Simulation summary

Compound	System	Method	Remark	Result
amorphous-phase In2O3	O atom (bonded to 3 In; 2.72 Å from the defect) at interstitial H (charge +1; as a hydroxyl; nearest metals In at 2.6 Å, In at 2.7 Å, In at 2.8 Å, In at 2.9 Å and In at 2.9 Å)	r2SCAN meta-GGA	such values missed their lab check; a learned potential made the glass	NQCC C_Q for ¹⁷O 5.03 MHz; asymmetry parameter η of the electric field gradient tensor 0.52
amorphous In-Ga-Zn oxide (In:Ga:Zn = 5:1:6)	O atom (bonded to 1 In and 3 Zn; 2.11 Å from the defect) at interstitial H (charge +1; as a hydroxyl; nearest metals Zn at 2.5 Å, Zn at 2.5 Å, Zn at 2.5 Å, Zn at 2.6 Å and Zn at 2.8 Å)	LAK on r²SCAN geometries	such values missed their lab check; a learned potential made the glass; includes a lasting rearrangement of the glass	NQCC C_Q for ¹⁷O -2.03 MHz
amorphous In-Ga-Zn oxide (In:Ga:Zn = 4:2:3)	O atom (bonded to 3 In and 1 Zn; 2.56 Å from the defect) at an O vacancy (charge 0; the missing O was bonded to 1 In, 1 Ga and 2 Zn; nearest metals Ga at 1.5 Å, Zn at 1.7 Å, Zn at 2.1 Å, In at 2.4 Å and Zn at 3.4 Å)	LAK on r²SCAN geometries	such values missed their lab check; a learned potential made the glass	NQCC C_Q for ¹⁷O 2.74 MHz
amorphous In-Zn oxide (In:Zn = 5:1)	O atom (bonded to 2 In and 2 Zn; 3.72 Å from the defect) at an O vacancy holding two H (charge +2; as one H on metal and a hydroxyl; the missing O was bonded to 3 In; nearest metals In at 2.0 Å, In at 2.1 Å, In at 2.3 Å, Zn at 3.4 Å and In at 3.6 Å)	HSE06 on r²SCAN geometries	such values missed their lab check; a learned potential made the glass	NQCC C_Q for ¹⁷O -1.59 MHz
amorphous In-Zn oxide (In:Zn = 1:2)	O atom (bonded to 1 In and 3 Zn; 3.54 Å from the defect) at interstitial H (charge -1; as a hydroxyl; nearest metals Zn at 2.5 Å, Zn at 2.7 Å, In at 2.8 Å, Zn at 2.8 Å and In at 3.1 Å)	LAK on r²SCAN geometries	such values missed their lab check; a learned potential made the glass; it may ionize in a larger cell; metals trap two of the electrons, and in HSE06 such forms are almost never as stable as charge +1; includes a lasting rearrangement of the glass	NQCC C_Q for ¹⁷O -1.52 MHz
amorphous gallium-zinc oxide (5:1 Ga:Zn)	O atom (bonded to 4 Ga; to 3 Ga without the defect; 2.82 Å from the defect) at interstitial H (charge -1; as H on metal; nearest metals Ga at 1.6 Å, Zn at 2.0 Å, Ga at 3.1 Å, Zn at 3.1 Å and Zn at 3.2 Å)	LAK on r²SCAN geometries	such values missed their lab check; a learned potential made the glass; usually not the lowest form at this charge; includes a lasting rearrangement of the glass	NQCC C_Q for ¹⁷O 2.20 MHz
amorphous indium-zinc oxide (1:5 In:Zn)	O atom (bonded to 1 In and 3 Zn at 1.85 to 2.13 Å), quenched sample no. 3, free of defects	r2SCAN meta-GGA	such values missed their lab check; a learned potential made the glass; the sign means little, as η is near 1	NQCC C_Q for ¹⁷O -1.84 MHz; asymmetry parameter η of the electric field gradient tensor 0.92
amorphous-phase Ga2O3	O atom (bonded to 3 Ga at 1.86 to 1.92 Å), quenched sample no. 5, free of defects	HSE06 on r²SCAN geometries	such values missed their lab check; a learned potential made the glass	NQCC C_Q for ¹⁷O 5.79 MHz
amorphous gallium-zinc oxide (2:1 Ga:Zn)	O atom (bonded to 2 Ga and 1 Zn; 2.64 Å from the defect) at an O vacancy holding one H (charge +1; as H on metal; the missing O was bonded to 3 Ga; nearest metals Ga at 1.6 Å, Ga at 2.7 Å, Ga at 3.2 Å, Ga at 3.4 Å and Zn at 3.4 Å)	LAK on r²SCAN geometries	such values missed their lab check; a learned potential made the glass	NQCC C_Q for ¹⁷O 4.19 MHz
amorphous In-Ga-Zn oxide (In:Ga:Zn = 2:3:1)	O atom (bonded to 3 In and 1 Zn; 2.65 Å from the defect) at an O vacancy with one H 3.4 Å away (charge -1; as H on metal; the missing O was bonded to 2 In, 1 Ga and 1 Zn; the metals nearest to the vacant site are In at 1.5 Å, In at 1.8 Å, In at 2.6 Å, In at 2.8 Å and Ga at 3.4 Å)	HSE06 on r²SCAN geometries	such values missed their lab check; a learned potential made the glass; metals trap two of the electrons, and in HSE06 such forms are almost never as stable as charge +1	NQCC C_Q for ¹⁷O -3.42 MHz
amorphous indium gallium zinc oxide with an atomic ratio of In:Ga:Zn = 3:2:1	O atom (neighbours Zn at 1.99 Å (which has 4 O), In at 2.07 Å (6 O), In at 2.11 Å (6 O), In at 2.61 Å (5 O); 2.44 Å from the defect) at interstitial H (charge -1; as H on metal; nearest metals In at 1.8 Å, In at 1.9 Å, Zn at 3.0 Å, In at 3.2 Å and Ga at 3.2 Å)	HSE06 on r²SCAN geometries	such values missed their lab check; a learned potential made the glass; usually not the lowest form at this charge; includes a lasting rearrangement of the glass	NQCC C_Q for ¹⁷O -3.77 MHz; asymmetry parameter η of the electric field gradient tensor 0.75
amorphous In-Ga oxide (In:Ga = 1:5)	O atom (bonded to 3 Ga; 2.43 Å from the defect) at an O vacancy holding one H (charge -1; as H on metal; the missing O was bonded to 3 Ga; nearest metals Ga at 1.8 Å, Ga at 1.8 Å, Ga at 2.6 Å, Ga at 3.4 Å and Ga at 3.5 Å)	LAK on r²SCAN geometries	such values missed their lab check; a learned potential made the glass; metals trap two of the electrons, and in HSE06 such forms are almost never as stable as charge +1; includes a lasting rearrangement of the glass; the sign means little, as η is near 1	NQCC C_Q for ¹⁷O 3.29 MHz